{"formula": "Ti(PO4)F", "sg": "C2/c", "case": "at 300 K", "xc": "r²SCAN", "median free path (heat carriers) [nm]": 21, "median speed (heat carriers) [km/s]": 3.7, "median lifetime (heat carriers) [ps]": 5.5}
{"formula": "Sc3AlO6", "sg": "R-3", "case": "at 600 K", "xc": "r²SCAN", "median free path (heat carriers) [nm]": 23, "median speed (heat carriers) [km/s]": 4.7, "median lifetime (heat carriers) [ps]": 4.5}